Simulation summary

Calculations on MgOY3 (#221) with vdW-DF3-opt2 yield a lowest Γ-point phonon frequency excluding acoustic modes (imaginary reported as negative) of 125.3 1/cm. With DFT (LDA), we obtain for As4B5In2P3 (#160) a cell volume per atom of 16 Å³/atom. With SevenNet-0 (machine-learned potential), we obtain for In2MgS3Se (#1) ([100] axis strained uniaxially by +1.2%) a cell volume per atom of 27 Å³/atom. Calculations on Cu2InW (#123) with OFR2 yield a formation energy of 0.3 eV atom⁻¹. Calculations on MgCd3S3Te (Pmn21) with DFT-PBEsol yield a static ε_r of 9. With DFT-PBEsol, we obtain for AuCd2InS4 (I-42m) a formation energy of -0.5 eV atom⁻¹. With DFT-PBEsol, we obtain for Al4Mo3Nb (#6) a cell volume per atom of 15 Å³/atom. With DFT-HSE06, we obtain for CoFe2NiP4Pd4 (#121) a theoretical band gap of 0.0 eV. Calculations on CdAlPSe (R3m) with DFT-r2SCAN (remark: without LO-TO splitting) yield an ω_max(Γ) of 404 1/cm. Calculations on Zn2HfTiN4 (P2/m) with DFT-PBEsol (remark: doubtful) yield a direction-averaged optical dielectric constant of 11.77 and an isotropically averaged refractive index n(λ → ∞) of 3.431. With DFT-HSE06, we obtain for Br4K2Pb (#12) a theoretical minimum direct band gap of 3.854 eV. Calculations on hcp Hf (P63/mmc) with DFT-PBEsol yield a lowest Γ-point phonon frequency excluding acoustic modes (imaginary reported as negative) of 79.24 1/cm, a phonon contribution to the basal-plane electrical resistivity at 300 K of 30.58 μΩ-cm, a c-axis ρ_e-ph at 300 K of 27.73 μΩ-cm, an EPC constant λ of 0.408 and an electronic MFP λ_e (T = 300 K) of 5.061 nm. When Hf (P63/mmc) is measured, the resistivity is 32 μΩ cm (hexagonal, single crystal, in the basal plane, 273 K), the resistivity is 32.7 μΩ cm (hexagonal, single crystal, along c, 273 K) and the electron–phonon coupling constant is 0.34 (by McMillan's formula, from Tc and Debye temperature, mu* = 0.13).